* YBa3B9O18 in P6_3/m: r2SCAN (remark: has imaginary modes) electronic contribution to the dielectric constant 2.83, n 1.68, birefringence 0.111, R (below Eg) 0.065, electronic part of the polarisability (αel) 34.4 Å³ per formula unit, maximum polar-mode LO frequency ωLO 1524 cm-1
* Mg4BaSi3 in P4/mmm: HSE06+SOC Seebeck coefficient S of the undoped material at room temperature 31 μV K⁻¹, Seebeck coefficient S of the undoped material at 600 K 43 μV K⁻¹, Seebeck coefficient S of the undoped material at 900 K 44 μV K⁻¹
* Ta2PtSe7 in C2/m: r2SCAN+SOC (remark: The undoped crystal's own electrons and holes change the coefficient by 10 μV/K or more up to 10²⁰ per cm³ at 300 K, up to 10²¹ at 600 K and up to 10²¹ at 900 K, and the second set's often at heavier doping and lower temperature too. Those values, of which some even have their sign reversed, hang on the overlap, and on giving electrons and holes the same relaxation time. r2SCAN can close a real gap. HSE06 gives these bands no gap) conductivity-to-relaxation-time ratio (undoped, most conductive direction, 300 K) 35 ×10¹⁸ per Ω m s, conductivity-to-relaxation-time ratio (undoped, most conductive direction, 600 K) 35 ×10¹⁸ per Ω m s, conductivity-to-relaxation-time ratio (undoped, most conductive direction, 900 K) 38 ×10¹⁸ per Ω m s, σ2/τ (undoped, 300 K) 14 ×10¹⁸ per Ω m s, σ2/τ (undoped, 600 K) 12 ×10¹⁸ per Ω m s, σ2/τ (undoped, 900 K) 12 ×10¹⁸ per Ω m s
* BiAgBa3O6 in R-3c: r2SCAN ε(0) 16.5
* InBa3S4Cl in I4/mcm, at 300 K: r2SCAN+rVV10 frequency at which the normalised accumulated lattice thermal conductivity for 100 nm crystallites reaches 50% 42 cm-1, frequency at which the normalised accumulated lattice thermal conductivity for 100 nm crystallites reaches 90% 150 cm-1
* Ca3Fe2N4 in Imm2, at 600 K: r2SCAN frequency at which the normalised accumulated lattice thermal conductivity for 100 nm crystallites reaches 50% 79 cm-1, frequency at which the normalised accumulated lattice thermal conductivity for 100 nm crystallites reaches 90% 237 cm-1
* YSbS3 in P2_1/m: r2SCAN+rVV10 Y a-axis RMS displacement at 298 K 0.092 Å, Y rms displacement from equilibrium along b, ⟨u_b²⟩^(1/2), at 298 K 0.080 Å, rms displacement of Y along c at 298 K 0.099 Å, Sb a-axis RMS displacement at 298 K 0.107 Å, Sb rms displacement from equilibrium along b, ⟨u_b²⟩^(1/2), at 298 K 0.099 Å, rms displacement of Sb along c at 298 K 0.099 Å
* Mo2TiSe4S2 in P3m1: HSE06+SOC intrinsic Seebeck coefficient at room temperature with DOS scattering 125 μV K⁻¹, intrinsic Seebeck coefficient at 600 K with DOS scattering 106 μV K⁻¹, intrinsic Seebeck coefficient at 900 K with DOS scattering 90 μV K⁻¹
* BiAsTeSe2 in R3m: HSE06+SOC intrinsic Seebeck coefficient along the a axis at room temperature -277 μV K⁻¹, intrinsic Seebeck coefficient along the a axis at 600 K -146 μV K⁻¹, intrinsic Seebeck coefficient along the a axis at 900 K -102 μV K⁻¹, thermoelectric power of the undoped crystal parallel to the c axis at room temperature 91 μV K⁻¹, thermoelectric power of the undoped crystal parallel to the c axis at 600 K 157 μV K⁻¹, thermoelectric power of the undoped crystal parallel to the c axis at 900 K 178 μV K⁻¹
* NbYN2 in P6_3/mmc: r2SCAN+SOC (remark: The undoped crystal's own electrons and holes change the coefficient by 10 μV/K or more up to 10¹⁸ per cm³ at 300 K, up to 10¹⁹ at 600 K and up to 10²⁰ at 900 K, and the second set's often at heavier doping and lower temperature too. Those values, of which some even have their sign reversed, hang on the gap, and on giving electrons and holes the same relaxation time. r2SCAN usually makes a gap too narrow. HSE06 gives these bands a gap of 0.35 eV) undoped conductivity σ along lattice vector a divided by scattering time τ at room temperature 0.58 ×10¹⁸ per Ω m s, undoped conductivity σ along lattice vector a divided by scattering time τ at 600 K 2.6 ×10¹⁸ per Ω m s, undoped conductivity σ along lattice vector a divided by scattering time τ at 900 K 5.3 ×10¹⁸ per Ω m s, undoped conductivity σ along lattice vector c divided by scattering time τ at room temperature 0.24 ×10¹⁸ per Ω m s, undoped conductivity σ along lattice vector c divided by scattering time τ at 600 K 1.3 ×10¹⁸ per Ω m s, undoped conductivity σ along lattice vector c divided by scattering time τ at 900 K 3.1 ×10¹⁸ per Ω m s
* AlRhTiMg in F-43m: r2SCAN maximum phonon frequency 411 cm-1, average phonon frequency 238 cm-1, Debye characteristic temperature from the first moment of the phonon spectrum 456 K, maximum phonon gap width Δω_max 19 cm-1, vibrational energy at 0 K 44.2 meV/atom, specific heat cv at 298 K 0.437 J g⁻¹ K⁻¹
* VBeLa3S7 in P6_3: r2SCAN rms displacement of S along c at 298 K 0.093 Å, root-mean-square displacement of sulfur perpendicular to the c axis at 298 K 0.096 Å